DFT results

crystal & case & method & remark & result \\
\hline
free-standing HfO$_{2}$ slab (parent phase: tetragonal P42/nmc, orientation: (112), cation layers: 8) & indices referred to a 3.6 × 3.6 × 5.2 Å cell, 1 × (2 N substituting for 3 O) per 36 Å² surface cell on each side & r2SCAN on r2SCAN+rVV10 geometries & not checked against measurements; the film left that phase as it relaxed, and what it became depends on the search & area-normalized excess energy ΔE/2A (average of both faces, relative to the crystal and free NH$_{3}$ and H$_{2}$O at 0 K) 3.446 J m⁻²; E$_{rel}$ w.r.t. bulk monoclinic P21/c, NH$_{3}$(g) and H$_{2}$O(g) at 0 K 1125.2 meV per cation; energy to replace 3 O of the bare film with 2 N, using NH$_{3}$ and producing H$_{2}$O (negative if favored) 3.659 eV; vacuum-level difference ΔE$_{vac}$ between the two sides (absolute value) 0.03 eV \\
vacuum-separated Hf$_{0.5}$Zr$_{0.5}$O$_{2}$ (101) slab containing 6 cation planes and constructed from the non-centrosymmetric orthorhombic structure (space group Pca2_1) & polarization along the c axis, alternating Hf/Zr layers, bare surfaces & r2SCAN on r2SCAN+rVV10 geometries & not checked against measurements; includes the effect of the field from its faces' net charge & slab energy in excess of the bulk crystal divided by the total area of both surfaces 1.864 J m⁻²; ΔE$_{tot}$ w.r.t. the bulk P21/c phase 768.2 meV per cation \\
vacuum-separated ZrO$_{2}$ (001) slab containing 2 cation planes and constructed from the non-centrosymmetric orthorhombic structure (space group Pca2_1) & c as the polar axis, unpassivated, surface polarity assigned as cleaved & PBEsol on r2SCAN+rVV10 geometries & not checked against measurements; the film left that phase as it relaxed, and what it became depends on the search & slab energy in excess of the bulk crystal divided by the total area of both surfaces 1.266 J m⁻²; ΔE$_{tot}$ w.r.t. the bulk P21/c phase 1106.5 meV per cation; E$_{vac}$(P+ face) − E$_{vac}$(P− face) 0.00 eV \\